full-Heusler AlTaFe2 (Fm-3m) | SevenNet-l3i5 (machine-learned potential) | Voigt–Reuss–Hill shear modulus 73.42 GPa | polycrystalline Young's modulus (Hill) 201.2 GPa | elastic stiffness constant C11 327.3 GPa | elastic stiffness constant C12 224.9 GPa | elastic stiffness constant C44 93.50 GPa | Poisson's ratio (Hill) 0.370
ScAlO₃ (Pm3̄m) | MACE-MPA-0 (machine-learned potential) | Voigt–Reuss–Hill shear modulus 124.8 GPa | polycrystalline Young's modulus (Hill) 313.9 GPa | ΔE relative to I4/mcm 217.6 meV atom⁻¹ | Poisson's ratio (Hill) 0.258 | vL (polycrystal) 9.598 km s⁻¹ | polycrystalline shear wave velocity 5.480 km s⁻¹; vs measured: ScAlO3 (perovskite, Pnma): shear modulus 140 GPa (isotropic aggregate), longitudinal speed of sound 10.08 km/s (isotropic aggregate), transverse speed of sound 5.72 km/s (isotropic aggregate)